First-principles data

| Crystal | Space group | Case | Theory | Result |
|---|---|---|---|---|
| Zr3V2Ge3 | P63/mcm | - | r²SCAN | r2SCAN saturation magnetization μ_0M_s 0.00 T |
| AlSbSe3 | Pmc21 | - | HSE06+D3 | theoretical lowest direct bandgap 2.17 eV; ρ_calc 5.14 g cm⁻³ |
| Hf3InN | Cmcm | - | r²SCAN | theoretical band gap 0.0 eV |
| Si2C6H18S | C2/c | (101) surface | r²SCAN | E_surf 0.0 J/m2 |
| LaNi2Al5 | Immm | - | r²SCAN | magnetic moment per atom 0.0 μB per atom |
| GdZrF7 | P21 | - | r2SCAN+rVV10 | ρ_calc 4.53 g cm⁻³; decomposition energy (negative if stable) 52 meV/atom; cohesive energy of the solid 6.04 eV per atom |
| Mn2Al3 | P4132 | - | PBEsol+DMFT at 600 K with a fixed double counting | magnetic-ion character at the poorer band edge in DMFT, set to 0 if gapless or if a wide band determines the gap 0.00 %; average long-lived magnetic moment of the Mn atoms from DMFT 1.00 Bohr magnetons |
| IrSn2(331) | Fm-3m | - | r²SCAN | E_surf 1.0 J/m2 |
| NiRh3(111) | I4/mmm | - | r²SCAN | E_surf 2.4 J/m2 |
| Li3CaCuN2 | Imma | - | r²SCAN | E_form -0.5 eV per atom |
| LiPH2Se2 | C2/m | - | r²SCAN | magnetic moment per atom 0.0 μB per atom |
| Sr8Bi4O17(010) | Cm | - | r²SCAN | E_vac − E_VBM 3.3 eV |
| AlTiNbO6(110) | Pc | - | r²SCAN | E_surf 1.1 J/m2 |
| ScCuSi(101) | Pnma | - | r²SCAN | workfunction 3.5 eV |
| NaInTe2 | I4/mcm | - | HSE | E_form -0.7 eV per atom |
| Ca5Al2(0001) | R-3m | - | r²SCAN | workfunction 2.6 eV |
| ZrMoN | P4/nmm | - | anisotropic Eliashberg theory in r2SCAN | T_c (anisotropic Eliashberg, r2SCAN) 1.9 K |
| NbAu | Pmmn | - | r²SCAN | incompressibility 190 GPa |
| Pt3Pb2Se2 | Cmcm | - | r2SCAN+rVV10 | ρ_calc 12.19 g cm⁻³; decomposition energy (negative if stable) -3 meV/atom; cohesive energy of the solid 4.68 eV per atom; D(E_F) 0.20 per eV per atom |
| Pb2TeO5 | C2/c | - | DD-r2SCANH with spin-orbit coupling | DD-r²SCANH direct–fundamental gap difference E_g,dir − E_g 0.27 eV |
| CdIn4Sb4S | R3m | - | r2SCAN+rVV10 | theoretical band gap 0.0 eV |
| CaRu2Ga3(130) | Cmcm | - | r²SCAN | E_surf 1.4 J/m2 |
| Ba6Sc2Ga4O15 | P2/c | - | r²SCAN | incompressibility 103 GPa |
| CaBeO2 | I-42d | - | r²SCAN | E_form -2.9 eV per atom |
| LiRh2Bi | Fm-3m | - | r2SCAN+rVV10 | volume per atom 15 A^3/atom |
| SrPdSb | Pnma | - | GGA-PBEsol | E_form -0.9 eV per atom |
| HfMnAl | Cmcm | - | r²SCAN | shear modulus 90 GPa; tensile modulus 214 GPa |
| Rb2LiSb | Cmcm | - | derived from AFQMC on cohesion (with the RPA's size correction) | correlation part of the cohesive energy 1.01 eV per atom |
| silver gallium telluride | I-42d | - | GGA-PBEsol | shear modulus 18 GPa; tensile modulus 49 GPa |
| cubic perovskite cesium strontium chloride | - | - | HSE | theoretical band gap 6.4 eV |
| ErFeF6 | Fm-3m | - | r²SCAN | E_form -3.5 eV per atom |
| Ti2CrRh | P4/mmm | - | r2SCAN+DMFT at 600 K with a fixed double counting | magnetic-ion character at the poorer band edge in DMFT, set to 0 if gapless or if a wide band determines the gap 0.00 % |